Computed values

According to r²SCAN, GeSiN2O [Cc] has a density of 3.753 g/cm³, a mean distance to the nearest neighbour of 1.692 Å, a lattice constant a of 9.126 Å, a lattice constant b of 5.631 Å, a lattice constant c of 4.985 Å and a β of the conventional cell of 90.75 °.

According to GGA-PBEsol, Li3NaSe2 [#115] has a density of 2.821 g/cm³, a mean distance to the nearest neighbour of 2.660 Å, a lattice constant a of 4.378 Å, a lattice constant c of 6.197 Å and a mean distance from the Se site to its 8 nearest neighbours of 2.683 Å.

According to r²SCAN, SrAs2 [#11] has a density of 5.048 g/cm³, a mean distance to the nearest neighbour of 2.744 Å, a lattice constant a of 4.652 Å, a lattice constant b of 3.858 Å, a lattice constant c of 8.805 Å and a β of the conventional cell of 98.68 °.

According to r²SCAN, ZnIn2SnN4 [I-4] has a density of 6.718 g/cm³, a mean distance to the nearest neighbour of 2.086 Å, a lattice constant a of 4.886 Å, a lattice constant c of 9.728 Å and a mean distance from the In site to its 4 nearest neighbours of 2.161 Å.

According to r²SCAN, ZnLa [#74] has a density of 6.731 g/cm³, a mean distance to the nearest neighbour of 2.886 Å, a lattice constant a of 3.735 Å, a lattice constant b of 5.064 Å, a lattice constant c of 10.66 Å and a mean distance from the Zn site to its 2 nearest neighbours of 2.555 Å.

At the r²SCAN level, Sn4SiGe3 [#8] shows a density of 5.278 g/cm³, a mean distance to the nearest neighbour of 2.540 Å, a lattice constant a of 16.03 Å, a lattice constant b of 4.294 Å, a lattice constant c of 7.436 Å and a β of the conventional cell of 117.6 °.

According to HSE, Hg2Cd4S3Se3 [P3m1] has a density of 5.989 g/cm³, a mean distance to the nearest neighbour of 2.585 Å, a lattice constant a of 4.262 Å, a lattice constant c of 20.87 Å and a mean distance from the Cd site to its 4 nearest neighbours of 2.611 Å.

According to r²SCAN, MgSbAs [#33] has a density of 3.945 g/cm³, a mean distance to the nearest neighbour of 2.605 Å, a lattice constant a of 10.56 Å, a lattice constant b of 5.938 Å, a lattice constant c of 5.933 Å and a mean distance from Sb to its 4 nearest neighbours of 2.741 Å.

According to r²SCAN, BaGa2 [Fd-3m] has a density of 6.154 g/cm³, a mean distance to the nearest neighbour of 3.149 Å, a lattice constant a of 8.422 Å and a mean distance from the Ga site to its 6 nearest neighbours of 2.978 Å.

At the r²SCAN level, AlIn5Sb5As [#156] shows a density of 5.372 g/cm³, a mean distance to the nearest neighbour of 2.746 Å, a lattice constant a of 4.541 Å, a lattice constant c of 22.24 Å and a mean distance from the Sb site to its 4 nearest neighbours of 2.796 Å.

At the HSE level, ZnNaKTe2 [#119] shows a density of 3.979 g/cm³, a mean distance to the nearest neighbour of 3.056 Å, a lattice constant a of 4.591 Å, a lattice constant c of 15.15 Å and a mean distance from the Zn site to its 8 nearest neighbours of 3.051 Å.

At the GGA-PBEsol level, Al4AsSb3 [#121] shows a density of 4.122 g/cm³, a mean distance to the nearest neighbour of 2.554 Å, a lattice constant a of 6.048 Å and a mean distance from the Al site to its 4 nearest neighbours of 2.619 Å.